First-principles data

1. lanthanum yttrium molybdenum nitride LaYMo2N6 in Amm2, -2.25% equibiaxial strain in (010): r2SCAN meta-GGA E(ε) − E(0) 10.05 meV atom⁻¹, average of the two in-plane principal stresses (tension taken as positive) -4.973 GPa
2. Nb4S3Se5 in P3m1, +2.4% uniaxial strain along [1-100], other dimensions held: HSE06+D3(BJ) near-Fermi-level density of states (DOS, window half-width ≈ 0.4 eV) 0.612 states/eV per atom, E(ε) − E(0) 6.512 meV atom⁻¹, longitudinal stress in uniaxial tension (+) or compression (−) 4.203 GPa
3. intermetallic ScAgCuAl in F-43m: HSE06 hybrid DFT elastic stiffness c44 57.48 GPa, Poisson's ratio (Voigt–Reuss–Hill average) 0.334, longitudinal wave speed cL in a polycrystal 5.004 km/s, polycrystalline transverse sound velocity 2.499 km/s, elastic Debye temperature θD 327.9 K
4. intermetallic Sr4IrAu in P4/mmm: PET-OMat-S (machine-learned potential) (remark: without LO-TO splitting) maximum zone-center phonon frequency (no LO-TO splitting) 142 cm⁻¹